First-principles data

- single Cl-for-O substitution in amorphous-phase InGaZnO₄, site: O, original neighbors: In 2.06 Å, Zn 2.16 Å, In 2.21 Å, In 2.24 Å: HISS (remark: a learned potential made the glass; not checked against measurements; one site in one model; includes a lasting rearrangement of the glass) Fermi level, counted upwards from the conduction band minimum, at which the ion takes two electrons and parts into a neutral O vacancy and a distant ion (charge +1) -0.07 eV
- (2×1)-reconstructed silicon (100) surface with one chlorine atom bonded to each dimer atom, one impact of a neutral 5 eV Cl atom, θi = 0°, b = 1.91 Å from Si at −1.2 Å and 0.14 Å from Si at −2.5 Å relative to the top, T_slab = 0 K, depth positive below the host's top atom and negative above: r2SCAN molecular dynamics (remark: one trajectory, not a mean) E_kin,slab(t = 75.3 fs) 0.67 eV, E_kin,slab(t = 87.1 fs) 0.69 eV, E_kin,slab(t = 101.7 fs) 1.01 eV, E_kin,slab(t = 104.7 fs) 1.35 eV, E_kin,slab(t = 182.7 fs) 2.06 eV, E_kin,slab(t = 224.7 fs) 2.61 eV
- baddeleyite (ZrO₂), La–N complex (La_Zr–N_O), charge -1, spin 1/2, on the O site with 4 Zr at a mean 2.21 Å, about C1 symmetry, nucleus: O with 3 Zr at 2.05 to 2.17 Å, 2.85 Å from the atom with the most spin: r2SCAN on HSE06 geometries (remark: this charge is never the stable one; in a test radical the isotropic part was over 25% off the all-electron value) ¹⁷O isotropic hyperfine coupling constant -8.32 MHz, uniaxial hyperfine constant b of the oxygen-17 nucleus (A∥ = a + 2b) -5.29 MHz
- an N vacancy near the interface of HfO2 on GaN(0001), 4.1 Å into the GaN from interface 1, the Ga face, (0001), of GaN against HfO2, at a site bonded to 4 Ga: hybrid DFT (HSE06) (remark: one site in one model; this method missed its lab check) Fermi contact coupling of 69Ga at the atom carrying the most spin, charge state +2 120.3 MHz
- reconstructed hydroxylated hexagonal La₂O₃(0001) with OH groups after adsorption of 3.3 HCl/nm², A = 1.20 nm² per surface cell: HSE06//r2SCAN+rVV10 (remark: a rebuilt layer, which a real surface needn't reach) ΔV_vac relative to the unmodified surface, referenced to the bulk-like potential in the slab interior 1.58 eV
- Ni₃Si in #221, bound Cl–vacancy pair, with the vacancy on the Si site,: r2SCAN+rVV10 on rescaled r2SCAN geometries (remark: not checked against measurements; the small cell strains the interstitial, raising its energy) common logarithm of the vacancy content per matrix atom that puts half of the Cl in Cl–vacancy complexes at 100 °C -80.9, common logarithm of the vacancy content per matrix atom that puts half of the Cl in Cl–vacancy complexes at 400 °C -44.9, common logarithm of the vacancy content per matrix atom that puts half of the Cl in Cl–vacancy complexes at 800 °C -28.2
- HfSiO4 in I41/amd, Ti on Hf's site next to a vacancy of Si, charge -1, spin 1/2, about C2v symmetry, nucleus: Ti with 6 O at 1.75 to 2.37 Å, part of the defect, 3.43 Å from the atom with the most spin: PBEsol on HSE06 geometries (remark: transition-metal guests' couplings missed their lab check) A_iso(⁴⁷Ti) 0.13 MHz, axial component of the ⁴⁷Ti hyperfine tensor, (A∥ − a_iso)/2 -0.06 MHz
- zinc-blende ZnSe in F-43m, Ti on Zn's site, in its lowest form at each charge: hybrid DFT (HSE06) (remark: not checked against measurements) (1+/0) thermodynamic transition level above the valence band edge 1.37 eV, linear pressure coefficient of ε(+1/0) − E_VBM -3 meV/GPa, pressure coefficient of the (+1/0) transition level relative to the conduction band, as depth below the CBM 75 meV/GPa [experiment: ZnSe (F-43m): defect level above the valence band = 1.75 eV (for Ti, donor (0/+), substitutional on cation site)]
- InP (F-43m) with C on 1.56% of the In sites (3.1×10²⁰ cm⁻³), periodic array of neutral dopants, at the undoped r2SCAN+rVV10 lattice, site symmetry 3m, no spin-orbit coupling: LAK on r2SCAN geometries (remark: not checked against measurements; another form is close in energy, and other methods may prefer it) doping-induced energy shift of the lowest VBM sublevel, majority spin -0.009 eV, spectral weight (SW) of the lowest-energy majority-spin level arising from VBM splitting 80 %, doping-induced energy shift of the second-lowest VBM sublevel, majority spin 0.377 eV, share of the valence-band-edge spectral weight in its second-lowest split component (majority spin) 11 %
- HfZrO4 in Pc, F on O's site next to Ti on Hf's site, polar orthorhombic phase, Hf and Zr in alternate (001) planes, charge 0, spin 1/2, on the O site with 2 Hf and 1 Zr at a mean 2.11 Å, about C1 symmetry, nucleus: Zr with 7 O at 2.04 to 2.25 Å, 3.35 Å from the atom with the most spin: hybrid DFT (HSE06) integrated spin magnetization in the atom's Voronoi volume 0.002 electrons, s-projected spin magnetization within the atom's PAW sphere 0.001 electrons, Nd↑ − Nd↓ in the atom's PAW sphere 0.002 electrons
- non-crystalline In-Zn oxide of metal composition In:Zn = 5:1, O atom (bonded to 4 In at 2.12 to 2.35 Å), defect-free quenched configuration #7: LAK on r2SCAN geometries (remark: such values missed their lab check; a learned potential made the glass) ¹⁷O quadrupolar coupling constant C_Q 1.86 MHz
- Ni(CO)4 adsorbed on Si-terminated NiSi2(111) precovered with 15.6 Si per nm², 1.15 nm² cell: r2SCAN+rVV10//rev-vdW-DF2 (remark: the same calculation in rev-vdW-DF2 missed its lab check on clean surfaces) adsorption energy, with more negative values meaning stronger binding -0.35 eV, change in adsorption energy relative to the clean surface (positive = weaker binding) 0.07 eV
- wurtzite AlN in P63mc, B on Al's site next to Ge on Al's site, charge 0, spin 1/2, about C1 symmetry, nucleus: Ge with 4 N at 1.95 to 2.08 Å, part of the defect and with the most spin: PBEsol on HSE06 geometries (remark: this charge is never the stable one) CQ(⁷³Ge) 17.3 MHz, integrated spin magnetization in the atom's Voronoi volume 0.261 electrons
- intergranular sulfur diffusion along the Σ3(112)[11̄0] symmetrical tilt boundary in fcc rhodium: DFT-PBEsol (remark: the same calculation in r2SCAN missed its lab check) Em(S_Rh–V_Rh) along [11̄0] 0.72 eV, Em(S_Rh–V_Rh) along [111̄] 1.06 eV, Em of the S interstitial/interstitialcy along [11̄0] 0.86 eV, Em of the S interstitial/interstitialcy along [111̄] 2.98 eV
- W in #223, substitutional Bi (Bi_W), most stable of the symmetry-inequivalent sites: DFT (r2SCAN) QTAIM atomic charge q(Bi) -0.48 e, local magnetic moment on Bi 0 μ_B, Ω_rel 5.8 Å^3, shortest bismuth-tungsten distance 2.90 angstrom
- clean Ta(110) single-crystal surface, ordered monolayer of the carboxylic acid C12H22O2 (R-COOH → RCOO* + ½ H2, R = undec-10-enyl), 3.72 molecules/nm², 2 per cell: optB88-vdW on rev-vdW-DF2 geometries (remark: not checked against measurements; noisy by about 0.05 eV) substrate workfunction (WF) before SAM deposition 4.99 eV